[r2SCAN] Ba3Al2Sn3 (Cmcm): shear modulus = 22.3 GPa, Young's modulus = 54.2 GPa, Poisson ratio = 0.22, density = 5.15 g/cm³, hydrostatic bulk modulus = 31.1 GPa, universal anisotropy index = 0.61
[r²SCAN with spin–orbit coupling] K5AuO2Se (P4/mmm): r2SCAN gap with the coupling = 1.51 eV